First-principles data

second transition state in the aqueous oxidation of the Si-H bond of Si(OH)-H on an edge of a ten-atom cage cut from silicon and capped with H, as on a (100) face (a cluster model of silicon) by H2O2 with F⁻, 3 further explicit waters, etchant at 1 mol/L, its parts already together, multistep oxidation; at this point: H-O forms, Si-H breaks, O-O breaks and H transfer | B3LYP-D4/C-PCM | d(Si–H) for the bond to the leaving group: 1.613 Å | unsigned wavenumber of the imaginary mode: 630 cm^-1
second transition state in the aqueous oxidation of the Si-H bond of SiH2(GeH3)-H (a cluster model of SiGe) by H2O2 with F⁻, 3 further explicit waters, etchant at 1 mol/L, its parts already together, multistep oxidation; at this point: H-O forms, Si-H breaks, O-O breaks and H transfer | B3LYP-D4/C-PCM | d(Si–H) for the bond to the leaving group: 1.562 Å | unsigned wavenumber of the imaginary mode: 698 cm^-1
second transition state in the aqueous cleavage of the Si-H bond of SiH(SiH3)2-H (a cluster model of silicon) by water, 6 further explicit waters, in pure water, associative path; at this point: Si-H breaks and 2 H transfers | B3LYP-D4/C-PCM | d(Si–H) for the bond to the leaving group: 1.841 Å | unsigned wavenumber of the imaginary mode: 601 cm^-1
third transition state in the aqueous cleavage of the Si-H bond of Si(SiH3)F2-H (a cluster model of silicon) by NH2O⁻, 3 further explicit waters, etchant at 1 mol/L, associative path; at this point: Si-H breaks and H transfer | B3LYP-D4/C-PCM | d(Si–H) for the bond to the leaving group: 1.825 Å | unsigned wavenumber of the imaginary mode: 916 cm^-1
intermediate in the aqueous oxidation of the Si-H bond of Si(SiH3)F2-H (a cluster model of silicon) by H2O2 with HF, 3 further explicit waters, etchant at 1 mol/L, its parts already together, multistep oxidation; at this point: adduct | B3LYP-D4/C-PCM | d(Si–H) for the bond to the leaving group: 1.487 Å | length of the new Si-O bond: 1.840 Å | angle θ between the newly formed bond and the bond to the leaving group (LG): 82 deg
the gas-phase protolysis SiH3N(CH3)2 + HN(CH3)2 → SiH2(N(CH3)2)2 + H2 | ωB97X-D3(BJ) | reacting Si-H bond length in reactant 1: 1.49 Å | Mayer's bond order for the reacting silicon-hydrogen bond in the first-listed reactant: 0.95 | Hirshfeld stockholder charge of the first reactant's silicon atom: 0.34 e | separation between the H and N atoms of the second reactant's reacting bond: 1.01 Å | H–N Mayer bond order in the second reactant (reacting bond): 0.98
the third transition state in the aqueous cleavage of the Si-H bond of SiH(NH2)2-H (a cluster model of hydrogen-rich nitride or polysilazane) by OH⁻, 3 further explicit waters, etchant at 1 mol/L, associative path; at this point: H transfer | B3LYP-D4/C-PCM | d(Si–H) for the bond to the leaving group: 3.425 Å | unsigned wavenumber of the imaginary mode: 1267 cm^-1
gas-phase reaction of SiH3N(CH3)2 with CH3SH giving SiH2(N(CH3)2)(SCH3) and H2 | ωB97X-D3(BJ) | reacting Si-H bond length in reactant 1: 1.49 Å | Mayer's bond order for the reacting silicon-hydrogen bond in the first-listed reactant: 0.95 | Hirshfeld stockholder charge of the first reactant's silicon atom: 0.34 e | separation between the H and S atoms of the second reactant's reacting bond: 1.34 Å | H–S Mayer bond order in the second reactant (reacting bond): 0.98
oxidative addition Pt(CH3)2(CO)2(g) + SiH2Cl2(g) → PtH(SiHCl2)(CH3)2(CO)2(g) | ωB97X-D3(BJ) | Si···H distance for the cleaved bond in the product: 2.77 Å | Si–H Mayer bond order in the product (broken bond): 0.06 | product Pt-Si bond length (bond formed by the reaction): 2.31 Å | product Mayer bond order for the newly created Pt–Si bond: 0.84 | product Pt-H bond length (bond formed by the reaction): 1.62 Å | product Mayer bond order for the newly created Pt–H bond: 0.75